Calculated properties

According to DFT (r2SCAN), a neutral Ti vacancy in C49 titanium disilicide [Cmcm] (in the titanium-rich limit) has an E_f of 2.95 eV. At the DFT (r2SCAN) level, a neutral Ni vacancy in NiNb3S6 [P6_322] (in the nickel-rich limit) shows an E_f of 0.96 eV.